Computed values

Mo₂Ru₃Al (Cmmm, no. 65) was studied in DFT (PBEsol), where its electronic density of states near the Fermi level (within about 0.2 eV) equals 0.829 states/eV per atom, its direction-averaged ωp equals 5.232 eV and its mean ρ0 × λ over crystal directions equals 8.027 10⁻¹⁶ Ω m².
Ca₂LaS₃ (P3̄m1, no. 164) was studied in WC, where its electronic density of states near the Fermi level (within about 0.2 eV) equals 0.285 states/eV per atom.
Within r2SCAN+SOC, ScCu₂In₃ (P6/mmm, no. 191) is found to have an electronic density of states near the Fermi level (within about 0.2 eV) of 0.343 states/eV per atom.
TiMo3 (Immm) was studied in DFT-LDA, where its electronic density of states near the Fermi level (within about 0.2 eV) equals 0.635 states/eV per atom and its mean Fermi velocity ⟨vF⟩ equals 5.344 10⁵ m/s.
Hf3Zr (Pm-3m) was studied in DFT-LDA, where its electronic density of states near the Fermi level (within about 0.2 eV) equals 1.412 states/eV per atom and its mean Fermi velocity ⟨vF⟩ equals 4.408 10⁵ m/s.
Ru₂Al₂Ge (P3̄m1, no. 164) was studied in hybrid DFT (HSE06), where its electronic density of states near the Fermi level (within about 0.2 eV) equals 0.406 states/eV per atom, its Voigt–Reuss–Hill shear modulus equals 71.93 GPa, its isotropic Young's modulus in the Voigt–Reuss–Hill (VRH) scheme equals 190.6 GPa, its elastic modulus C11 equals 289.3 GPa, its elastic modulus C12 equals 156.2 GPa and its elastic modulus C13 equals 104.3 GPa.
SrPt₂Zn₃ (P6/mmm, no. 191) was studied in hybrid DFT (HSE06), where its electronic density of states near the Fermi level (within about 0.2 eV) equals 0.319 states/eV per atom.
Within DFT (r2SCAN), Ti3O (Cmcm) is found to have an electronic density of states near the Fermi level (within about 0.2 eV) of 1.161 states/eV per atom.